Simulation summary

InGaZnO4 (amorphous, quench rate = 3 K/ps), In atom (bonded to 5 O; 2.62 Å from the defect) at an O vacancy (charge +2; the missing O was bonded to 3 In and 1 Zn; nearest metals In at 2.2 Å, In at 2.3 Å, In at 2.6 Å, Zn at 2.7 Å and Ga at 3.1 Å) | DFT-r2SCAN (remark: not checked against measurements; a learned potential made the glass; without the cell's charged background, about 0.2 eV higher per unit of positive charge; with the core hole its sign may differ) | initial-state contribution to the In 1s binding energy shift from the average over In atoms in the defect-free film: 0.42 eV | In 1s BE shift (initial state only, same atom, defective minus pristine): 0.45 eV